First-principles data

An O atom (bonded to 3 In and 1 Zn; 2.89 Å from the defect) at interstitial H (charge +1; as a hydroxyl; nearest metals In at 2.6 Å, Zn at 2.7 Å, In at 2.8 Å, In at 2.8 Å and Ga at 2.9 Å) in amorphous In-Ga-Zn oxide (In:Ga:Zn = 5:1:6) was studied in r2SCAN (remark: such values missed their lab check; a learned potential made the glass), where its C_Q (e²qQ/h) of ¹⁷O equals 1.73 MHz and its electric field gradient asymmetry parameter equals 0.27.
Within r2SCAN, an O atom (neighbours Zn at 1.90 Å (which has 4 O), Ga at 1.91 Å (5 O), In at 2.16 Å (5 O); 2.44 Å from the defect) at interstitial H (charge -1; as H on metal; nearest metals In at 1.9 Å, Ga at 1.9 Å, Zn at 2.0 Å, Ga at 3.1 Å and Ga at 3.3 Å) in amorphous In-Ga-Zn oxide (In:Ga:Zn = 1:3:2) (remark: such values missed their lab check; a learned potential made the glass; usually not the lowest form at this charge) is found to have a C_Q (e²qQ/h) of ¹⁷O of 4.11 MHz and an electric field gradient asymmetry parameter of 0.32.
Within HSE06 on r2SCAN geometries, an O atom (bonded to 2 In and 2 Ga; 3.08 Å from the defect) at interstitial H (charge -1; as a hydroxyl; nearest metals Ga at 2.3 Å, Ga at 2.6 Å, In at 2.6 Å, In at 2.9 Å and Ga at 3.1 Å) in amorphous ternary oxide containing indium and gallium in a mole ratio of 1 to 1 (remark: such values missed their lab check; a learned potential made the glass; metals trap two of the electrons, and in HSE06 such forms are almost never as stable as charge +1; includes a lasting rearrangement of the glass) is found to have a C_Q (e²qQ/h) of ¹⁷O of -3.98 MHz.
Within LAK on r2SCAN geometries, an O atom (neighbours Ga at 1.85 Å (which has 3 O), Ga at 1.92 Å (5 O), Ga at 1.99 Å (5 O); 3.5 Å from the defect) at an O vacancy holding one H (charge -1; as H on metal; the missing O was bonded to 2 Ga and 2 Zn; nearest metals Ga at 1.8 Å, Zn at 2.1 Å, Zn at 2.1 Å, Ga at 2.4 Å and Ga at 3.3 Å) in amorphous ternary oxide containing gallium and zinc in a mole ratio of 2 to 1 (remark: such values missed their lab check; a learned potential made the glass; metals trap two of the electrons; includes a lasting rearrangement of the glass) is found to have a C_Q (e²qQ/h) of ¹⁷O of 3.29 MHz and an electric field gradient asymmetry parameter of 0.60.
Within r2SCAN, an O atom (bonded to 1 In, 1 Ga and 2 Zn at 1.90 to 2.28 Å) in amorphous InGaZnO_x (In/Ga/Zn molar ratio 1/3/6) (pristine structure from quench run 5) (remark: such values missed their lab check; a learned potential made the glass) is found to have a C_Q (e²qQ/h) of ¹⁷O of -2.02 MHz and an electric field gradient asymmetry parameter of 0.68.
An O atom (bonded to 3 In; 2.78 Å from the defect) at an O vacancy holding two H (charge +2; as one H on metal and a hydroxyl; the missing O was bonded to 4 In; nearest metals In at 2.1 Å, In at 2.3 Å, In at 2.5 Å, In at 2.6 Å and Ga at 3.3 Å) in amorphous InGaZnO_x (In/Ga/Zn molar ratio 4/1/1) was studied in r2SCAN (remark: such values missed their lab check; a learned potential made the glass), where its C_Q (e²qQ/h) of ¹⁷O equals 5.41 MHz and its electric field gradient asymmetry parameter equals 0.25.
An O atom (bonded to 3 In and 1 Ga at 2.08 to 2.41 Å) in amorphous InGaZnO_x (In/Ga/Zn molar ratio 3/1/1) (pristine structure from quench run 7) was studied in r2SCAN (remark: such values missed their lab check; a learned potential made the glass), where its C_Q (e²qQ/h) of ¹⁷O equals 0.93 MHz and its electric field gradient asymmetry parameter equals 0.71.
Within r2SCAN, an O atom (neighbours Ga at 1.83 Å (which has 4 O), In at 2.09 Å (5 O), In at 2.18 Å (6 O); 2.47 Å from the defect) at an O vacancy with one H 2.6 Å away (charge -1; as H on metal; the missing O was bonded to 3 In; the metals nearest to the vacant site are In at 1.7 Å, In at 1.8 Å, In at 2.3 Å, In at 3.1 Å and Ga at 3.4 Å) in amorphous In-Ga-Zn oxide (In:Ga:Zn = 2:1:1) (remark: such values missed their lab check; a learned potential made the glass; it may ionize in a larger cell; metals trap two of the electrons, and in HSE06 such forms are almost never as stable as charge +1) is found to have a C_Q (e²qQ/h) of ¹⁷O of 4.85 MHz and an electric field gradient asymmetry parameter of 0.33.
Within r2SCAN, an O atom (bonded to 4 Zn; 2.85 Å from the defect) at interstitial H (charge +1; as a hydroxyl; nearest metals Zn at 2.3 Å, In at 2.5 Å, In at 2.5 Å, In at 2.7 Å and In at 2.8 Å) in amorphous ternary oxide containing indium and zinc in a mole ratio of 1 to 3 (remark: such values missed their lab check; a learned potential made the glass) is found to have a C_Q (e²qQ/h) of ¹⁷O of -1.51 MHz and an electric field gradient asymmetry parameter of 0.73.
An O atom (bonded to 2 Ga and 1 Zn; 3.37 Å from the defect) at an O vacancy (charge 0; the missing O was bonded to 1 Ga and 3 Zn; nearest metals Zn at 1.7 Å, Zn at 1.8 Å, Zn at 1.9 Å, Ga at 3.0 Å and Zn at 3.2 Å) in amorphous ternary oxide containing gallium and zinc in a mole ratio of 1 to 2 was studied in r2SCAN (remark: such values missed their lab check; a learned potential made the glass; includes a lasting rearrangement of the glass), where its C_Q (e²qQ/h) of ¹⁷O equals 4.66 MHz and its electric field gradient asymmetry parameter equals 0.77.
Within LAK on r2SCAN geometries, an O atom (bonded to 1 In and 2 Ga; 3.17 Å from the defect) at an O vacancy (charge +2; the missing O was bonded to 1 In and 2 Ga; nearest metals In at 1.8 Å, Ga at 2.2 Å, Ga at 2.5 Å, In at 3.2 Å and Ga at 3.5 Å) in amorphous InGaZnO_x (In/Ga/Zn molar ratio 1/4/1) (remark: such values missed their lab check; a learned potential made the glass; includes a lasting rearrangement of the glass) is found to have a C_Q (e²qQ/h) of ¹⁷O of 5.57 MHz.
An O atom (bonded to 4 In; 3.00 Å from the defect) at an O vacancy with one H 3.7 Å away (charge -1; as H on metal; the missing O was bonded to 1 In and 2 Zn; the metals nearest to the vacant site are Zn at 1.7 Å, In at 1.8 Å, Zn at 1.8 Å, Zn at 3.0 Å and In at 3.4 Å) in amorphous ternary oxide containing indium and zinc in a mole ratio of 2 to 1 was studied in r2SCAN (remark: such values missed their lab check; a learned potential made the glass; it may ionize in a larger cell; metals trap two of the electrons, and in HSE06 such forms are almost never as stable as charge +1), where its C_Q (e²qQ/h) of ¹⁷O equals -2.05 MHz and its electric field gradient asymmetry parameter equals 0.84.
Within r2SCAN, an O atom (bonded to 4 In; 2.58 Å from the defect) at an O vacancy holding one H (charge +1; as H on metal; the missing O was bonded to 4 In; nearest metals In at 2.0 Å, In at 2.4 Å, In at 2.4 Å, In at 2.9 Å and In at 3.4 Å) in amorphous In-Zn oxide (In:Zn = 5:1) (remark: such values missed their lab check; a learned potential made the glass) is found to have a C_Q (e²qQ/h) of ¹⁷O of 0.81 MHz and an electric field gradient asymmetry parameter of 0.61.
Within LAK on r2SCAN geometries, an O atom (bonded to 1 In and 2 Ga; 3.09 Å from the defect) at interstitial H (charge +1; as a hydroxyl; nearest metals Ga at 2.4 Å, Zn at 2.7 Å, In at 2.7 Å, Ga at 2.8 Å and In at 3.2 Å) in amorphous InGaZnO_x (In/Ga/Zn molar ratio 3/2/1) (remark: such values missed their lab check; a learned potential made the glass) is found to have a C_Q (e²qQ/h) of ¹⁷O of 5.03 MHz.
An O atom (bonded to 2 In and 1 Ga; 2.78 Å from the defect) at an O vacancy holding one H (charge -1; as H on metal; the missing O was bonded to 2 In and 1 Ga; nearest metals Ga at 1.6 Å, In at 2.4 Å, In at 2.5 Å, Ga at 3.2 Å and Ga at 3.4 Å) in amorphous ternary oxide containing indium and gallium in a mole ratio of 1 to 2 was studied in HSE06 on r2SCAN geometries (remark: such values missed their lab check; a learned potential made the glass; metals trap two of the electrons, and in HSE06 such forms are almost never as stable as charge +1; includes a lasting rearrangement of the glass), where its C_Q (e²qQ/h) of ¹⁷O equals 5.66 MHz.
Within HSE06 on r2SCAN geometries, an O atom (bonded to 3 In and 1 Zn; 3.93 Å from the defect) at interstitial H (charge +1; as a hydroxyl; nearest metals In at 2.6 Å, In at 2.7 Å, In at 2.7 Å, In at 2.8 Å and In at 2.9 Å) in amorphous ternary oxide containing indium and zinc in a mole ratio of 1 to 1 (remark: such values missed their lab check; a learned potential made the glass) is found to have a C_Q (e²qQ/h) of ¹⁷O of -2.47 MHz.
Within LAK on r2SCAN geometries, an O atom (bonded to 1 In, 1 Ga and 1 Zn; to 1 In, 1 Ga and 2 Zn without the defect; 3.16 Å from the defect) at interstitial H (charge -1; as H on metal; nearest metals Zn at 1.7 Å, Zn at 1.8 Å, Zn at 2.8 Å, Zn at 3.0 Å and In at 3.0 Å) in amorphous InGaZnO_x (In/Ga/Zn molar ratio 1/1/2) (remark: such values missed their lab check; a learned potential made the glass; usually not the lowest form at this charge) is found to have a C_Q (e²qQ/h) of ¹⁷O of 3.28 MHz.
An O atom (bonded to 1 Ga and 2 Zn at 1.84 to 1.99 Å) in amorphous Ga-Zn oxide (Ga:Zn = 1:1) (defect-free, quenched sample 7) was studied in r2SCAN (remark: such values missed their lab check; a learned potential made the glass), where its C_Q (e²qQ/h) of ¹⁷O equals 4.43 MHz and its electric field gradient asymmetry parameter equals 0.24.
An O atom (bonded to 3 Ga at 1.82 to 1.96 Å) (the higher in coupling of 2 such) in amorphous ternary oxide containing indium and gallium in a mole ratio of 1 to 5 (pristine structure from quench run 5) was studied in HSE06 on r2SCAN geometries (remark: such values missed their lab check; a learned potential made the glass), where its C_Q (e²qQ/h) of ¹⁷O equals 6.09 MHz.
An O atom (bonded to 3 In at 2.14 to 2.26 Å) in amorphous InGaZnO_x (In/Ga/Zn molar ratio 10/1/1) (pristine structure from quench run 5) was studied in r2SCAN (remark: such values missed their lab check; a learned potential made the glass), where its C_Q (e²qQ/h) of ¹⁷O equals 3.53 MHz and its electric field gradient asymmetry parameter equals 0.62.
An O atom (bonded to 2 In, 1 Ga and 1 Zn; 3.87 Å from the defect) at an O vacancy holding one H (charge -1; as H on metal; the missing O was bonded to 1 In, 1 Ga and 1 Zn; nearest metals Zn at 1.7 Å, Ga at 1.7 Å, In at 2.3 Å, In at 2.8 Å and Zn at 3.2 Å) in amorphous InGaZnO_x (In/Ga/Zn molar ratio 2/1/3) was studied in r2SCAN (remark: such values missed their lab check; a learned potential made the glass; it may ionize in a larger cell; metals trap two of the electrons, and in HSE06 such forms are almost never as stable as charge +1; the sign means little, as η is near 1), where its C_Q (e²qQ/h) of ¹⁷O equals -3.88 MHz and its electric field gradient asymmetry parameter equals 0.94.
An O atom (bonded to 4 In at 2.10 to 2.42 Å) in amorphous InGaZnO_x (In/Ga/Zn molar ratio 5/1/3) (pristine structure from quench run 5) was studied in HSE06 on r2SCAN geometries (remark: such values missed their lab check; a learned potential made the glass), where its C_Q (e²qQ/h) of ¹⁷O equals 0.93 MHz.
Within r2SCAN, an O atom (bonded to 3 Ga; 3.45 Å from the defect) at an O vacancy (charge 0; the missing O was bonded to 3 Ga; nearest metals Ga at 1.7 Å, Ga at 1.7 Å, Ga at 2.1 Å, Ga at 3.1 Å and Ga at 3.2 Å) in amorphous Ga2O3 (remark: such values missed their lab check; a learned potential made the glass) is found to have a C_Q (e²qQ/h) of ¹⁷O of 5.57 MHz and an electric field gradient asymmetry parameter of 0.21.
Within r2SCAN, an O atom (bonded to 2 In and 2 Zn; 2.79 Å from the defect) at an O vacancy with one H 2.6 Å away (charge -1; as H on metal; the missing O was bonded to 2 In and 1 Zn; the metals nearest to the vacant site are Zn at 1.7 Å, In at 1.7 Å, In at 1.9 Å, In at 3.2 Å and Zn at 3.7 Å) in amorphous In-Zn oxide (In:Zn = 1:2) (remark: such values missed their lab check; a learned potential made the glass; metals trap two of the electrons, and in HSE06 such forms are almost never as stable as charge +1; the sign means little, as η is near 1) is found to have a C_Q (e²qQ/h) of ¹⁷O of 2.43 MHz and an electric field gradient asymmetry parameter of 0.94.
Within HSE06 on r2SCAN geometries, an O atom (bonded to 2 In, 1 Ga and 1 Zn; 2.54 Å from the defect) at an O vacancy with one H 3.7 Å away (charge -1; as H on metal; the missing O was bonded to 1 In, 1 Ga and 2 Zn; the metals nearest to the vacant site are Zn at 1.6 Å, In at 2.0 Å, In at 2.2 Å, Zn at 2.3 Å and Ga at 3.0 Å) in amorphous In-Ga-Zn oxide (In:Ga:Zn = 4:2:3) (remark: such values missed their lab check; a learned potential made the glass; it may ionize in a larger cell; metals trap two of the electrons, and in HSE06 such forms are almost never as stable as charge +1) is found to have a C_Q (e²qQ/h) of ¹⁷O of 2.62 MHz.
An O atom (bonded to 1 In and 2 Ga at 1.81 to 2.35 Å) in amorphous In-Ga-Zn oxide (In:Ga:Zn = 1:2:1) (defect-free, quenched sample 5) was studied in HSE06 on r2SCAN geometries (remark: such values missed their lab check; a learned potential made the glass; the sign means little, as η is near 1), where its C_Q (e²qQ/h) of ¹⁷O equals -5.16 MHz.
An O atom (bonded to 4 In; 2.56 Å from the defect) at interstitial H (charge +1; as a hydroxyl; nearest metals In at 2.5 Å, In at 2.7 Å, In at 2.7 Å, In at 2.8 Å and In at 2.9 Å) in amorphous ternary oxide containing indium and gallium in a mole ratio of 2 to 1 was studied in r2SCAN (remark: such values missed their lab check; a learned potential made the glass), where its C_Q (e²qQ/h) of ¹⁷O equals -2.14 MHz and its electric field gradient asymmetry parameter equals 0.74.
An O atom (bonded to 3 In and 1 Ga; to 2 In and 1 Ga without the defect; 3.43 Å from the defect) at interstitial H (charge -1; as a hydroxyl; nearest metals In at 2.6 Å, In at 2.6 Å, In at 3.0 Å, In at 3.0 Å and Ga at 3.2 Å) in amorphous ternary oxide containing indium and gallium in a mole ratio of 3 to 1 was studied in r2SCAN (remark: such values missed their lab check; a learned potential made the glass; it may ionize in a larger cell; metals trap two of the electrons, and in HSE06 such forms are almost never as stable as charge +1; includes a lasting rearrangement of the glass), where its C_Q (e²qQ/h) of ¹⁷O equals -2.48 MHz and its electric field gradient asymmetry parameter equals 0.21.
Within HSE06 on r2SCAN geometries, an O atom (bonded to 3 Ga; 3.75 Å from the defect) at an O vacancy with one H 2.0 Å away (charge -1; as H on metal; the missing O was bonded to 3 Ga; the metals nearest to the vacant site are Ga at 1.2 Å, Ga at 1.5 Å, Ga at 2.9 Å, Ga at 3.3 Å and Ga at 3.5 Å) in amorphous ternary oxide containing gallium and zinc in a mole ratio of 5 to 1 (remark: such values missed their lab check; a learned potential made the glass; metals trap two of the electrons; includes a lasting rearrangement of the glass) is found to have a C_Q (e²qQ/h) of ¹⁷O of 4.62 MHz.
Within HSE06 on r2SCAN geometries, an O atom (bonded to 4 In at 2.11 to 2.18 Å) in glassy In2O3 (pristine structure from quench run 5) (remark: such values missed their lab check; a learned potential made the glass) is found to have a C_Q (e²qQ/h) of ¹⁷O of -1.22 MHz.
Within HSE06 on r2SCAN geometries, an O atom (bonded to 2 Ga and 1 Zn; 3.95 Å from the defect) at an O vacancy (charge 0; the missing O was bonded to 2 In and 2 Zn; nearest metals In at 1.9 Å, In at 1.9 Å, Zn at 2.2 Å, Zn at 2.3 Å and Ga at 3.4 Å) in amorphous InGaZnO4 cooled from the melt at 3 K/ps (remark: such values missed their lab check; a learned potential made the glass) is found to have a C_Q (e²qQ/h) of ¹⁷O of 5.15 MHz.
Within LAK on r2SCAN geometries, an O atom (bonded to 4 Zn; 3.33 Å from the defect) at an O vacancy (charge 0; the missing O was bonded to 4 Zn; nearest metals Zn at 1.6 Å, Zn at 1.7 Å, Zn at 1.8 Å, Zn at 1.8 Å and Ga at 3.5 Å) in amorphous In-Ga-Zn oxide (In:Ga:Zn = 1:1:4) (remark: such values missed their lab check; a learned potential made the glass) is found to have a C_Q (e²qQ/h) of ¹⁷O of 1.72 MHz.